Formula, Symmetry, Method, Result
V5Mo2, I4/mmm, PET-OMAD-S (machine-learned potential), elastic tensor component C44 9.08 GPa; VRH Poisson's ratio 0.436; polycrystalline longitudinal sound velocity 5.366 km s⁻¹; polycrystalline transverse sound velocity 1.809 km s⁻¹; θD^el 256.9 K
NiAg2Si, I4/mmm, DFT-HSE06, elastic tensor component C44 38.66 GPa